First-principles data

crystal & case & theory & remark & result \\
\hline
the reaction SiHI2* → SiI2* + H* on Si-terminated tetragonal WSi2(112) & - & harmonic transition-state theory on RPBE//rev-vdW-DF2 & a pose with a barely broken bond is lower; no saddle, as the path falls straight to the products & common logarithm of the rate constant of the back reaction in s⁻¹ per site, at 300 °C and unit coverages 5.6 \\
the reaction AlI2* + CoCl2* → AlClI2* + CoCl* on Al/Co-terminated CoAl(110) & - & harmonic transition-state theory on rev-vdW-DF2 & this method missed its lab check on barriers; an adsorbate has partly split; the program warned about an electronic state; close to its periodic image, so may depend on the cell's size; only an estimate, as no saddle converged; further bonds break past the saddle & common logarithm of the rate constant of the back reaction in s⁻¹ per site, at 300 °C and unit coverages 6.1 \\
reaction CN* → C* + N* on Si-terminated hexagonal MoSi2(10-11) & - & harmonic transition-state theory on r2SCAN+rVV10//rev-vdW-DF2 & the same calculation in rev-vdW-DF2 missed its lab check on barriers; a much lower path may exist & common logarithm of the rate constant of the back reaction in s⁻¹ per site, at 300 °C and unit coverages -4.6 \\
surface reaction Ru(CH3C(CH2)CH3)Cl3(ads) → RuCl3(ads) + CH3C(CH2)CH3(ads) on Al-terminated RuAl(100) & - & harmonic transition-state theory on r2SCAN+rVV10//rev-vdW-DF2 & the same calculation in rev-vdW-DF2 missed its lab check on barriers; a bond is so stretched that an adsorbate may be little more than its pieces; only an estimate, as no saddle converged & common logarithm of the rate constant of the back reaction in s⁻¹ per site, at 300 °C and unit coverages 11.7 \\
the reaction MoH2Cp2* + O* → MoH2(cyclo[CCHCHCHCH])(Cp)* + OH* on Mo(110) & - & harmonic transition-state theory on rev-vdW-DF2 & this method missed its lab check on barriers & common logarithm of the rate constant of the back reaction in s⁻¹ per site, at 300 °C and unit coverages 1.3 \\
elementary step H2O* → OH* + H* on O-covered Ir(111) with 9.7 preadsorbed O atoms per nm² & 1.03 nm² cell & harmonic transition-state theory on RPBE//rev-vdW-DF2 & the layer rearranges into a higher form than its reference, and a lower one may exist; the search may have missed a lower arrangement of the layer & common logarithm of the rate constant of the back reaction in s⁻¹ per site, at 300 °C and unit coverages 10.2; log10 of the reactive uptake coefficient at 300 °C, excluding site blocking by the layer -16.3 \\
SiI3CH3* → SiI2CH3* + I* on Si-terminated TiSi(210) (b < c < a) & - & harmonic transition-state theory on optB88-vdW//rev-vdW-DF2 & the same calculation in rev-vdW-DF2 missed its lab check on barriers; the saddle is mainly another motion than the bond's breaking & common logarithm of the rate constant of the back reaction in s⁻¹ per site, at 300 °C and unit coverages 4.6; log10 of the reactive sticking coefficient at 300 °C 0.0 \\
reaction SiH2Cl2* → SiH2Cl* + Cl* on Si-terminated CoSi2(111) precovered with 6.3 CH2CHCH2 per nm² & 1.12 nm² cell & harmonic transition-state theory on RPBE//rev-vdW-DF2 & the surface itself rearranges; the layer rearranges into a higher form than its reference, and a lower one may exist; the search may have missed a lower arrangement of the layer; only an estimate, as no saddle converged & common logarithm of the rate constant of the back reaction in s⁻¹ per site, at 300 °C and unit coverages -51.8 \\
reaction Al(N(CH3)2)* + H* → Al* + HN(CH3)2* on Al-terminated Al3Ti(110) & - & harmonic transition-state theory on RPBE//rev-vdW-DF2 & the saddle is only one stage's, and another may be higher; DFT didn't follow the whole path & common logarithm of the rate constant of the back reaction in s⁻¹ per site, at 300 °C and unit coverages 3.9 \\
elementary step cyclo[C(CH2CH3)(SiCl2)CHCHCHCH]* → cyclo[C(CH2CH3)(SiCl)CHCHCHCH]* + Cl* on the Ni/Si-terminated NiSi(111) surface & - & harmonic transition-state theory on optB88-vdW//rev-vdW-DF2 & the same calculation in rev-vdW-DF2 missed its lab check on barriers; the surface itself rearranges; the saddle has no imaginary mode on a rigid slab; the barrier may be too low, as DFT didn't follow the whole path & common logarithm of the rate constant of the back reaction in s⁻¹ per site, at 300 °C and unit coverages 6.5 \\
the reaction star-C4* → CCC* + C* on Co/Si-terminated CoSi(100) & star-C4: three bare carbon atoms around a fourth & harmonic transition-state theory on rev-vdW-DF2 & this method missed its lab check on barriers; the surface itself rearranges & common logarithm of the rate constant of the back reaction in s⁻¹ per site, at 300 °C and unit coverages 1.6 \\
H loss from adsorbed cyclopentadienyl to give cyclo[CCHCHCHCH]* and H* on Si-terminated NbSi2(10-12) & - & harmonic transition-state theory on rev-vdW-DF2 & this method missed its lab check on barriers; the surface itself rearranges & common logarithm of the rate constant of the back reaction in s⁻¹ per site, at 300 °C and unit coverages 1.9 \\
the reaction SiBrI2* → SiBrI* + I* on Si-terminated TaSi2(10-12) & - & harmonic transition-state theory on RPBE//rev-vdW-DF2 & the surface itself rearranges & common logarithm of the rate constant of the back reaction in s⁻¹ per site, at 300 °C and unit coverages 10.0 \\
NH2* + O* → NH* + OH* over the Ni-terminated δ-Ni2Si (100) surface (cell axes b < a < c) & - & harmonic transition-state theory on RPBE//rev-vdW-DF2 & - & common logarithm of the rate constant of the back reaction in s⁻¹ per site, at 300 °C and unit coverages 10.5 \\
C2H6_ad → C2H5_ad + H_ad on Al-terminated γ-TiAl (110) & - & harmonic transition-state theory on RPBE//rev-vdW-DF2 & a lower minimum than the products' lies just after the saddle & common logarithm of the rate constant of the back reaction in s⁻¹ per site, at 300 °C and unit coverages 1.4 \\
I abstraction from SiI3OC(CH3)(CHC(CH3)(O))* by the Ru/Si-terminated CsCl-type RuSi(110) surface to give SiI2OC(CH3)(CHC(CH3)(O))* and I* & - & harmonic transition-state theory on r2SCAN+rVV10//rev-vdW-DF2 & the same calculation in rev-vdW-DF2 missed its lab check on barriers; it probably has a faster way to split & common logarithm of the rate constant of the back reaction in s⁻¹ per site, at 300 °C and unit coverages -7.3; log10 of the reactive sticking coefficient at 300 °C 0.0 \\